We ran HISS on interstitial Ag in alpha-quartz SiO2 (space group P3221) (net spin 1 μB at charge +2 and 0 μB at charge +1) (remark: such values missed their lab check) and found that its emission linewidth at 0 K for electron capture by the +2 charge state is 0.65 eV.

When the reaction N-H* + Ru(EtCp)2 → N-Ru(EtCp)* + EtCpH (Ru(EtCp)2 = bis(ethylcyclopentadienyl)ruthenium) at a full inhibitor layer of HCOOH (bound by HCOOH + NH2* → CHO2* + NH3; 4.3 per nm²), less one molecule per cell, on a-Si3N4 with an areal density of 4.3 per nm² for NH2 and 4.3 per nm² for NH (1.16 nm² cell, gas at 10 Pa) is calculated with transition-state theory on rev-vdW-DF2//r2SCAN+rVV10 (remark: not checked against measurements; its edge-sharing tetrahedra may be unusually reactive; one patch of a glass that a learned potential made; the separated products may be too high; the slab has a lower form; with estimated vibrations), the Arrhenius activation energy for product desorption into the gas phase at 250 °C is 1.25 eV and the log10 of the rate coefficient for desorption of the gaseous product in s⁻¹ at 250 °C is 6.4.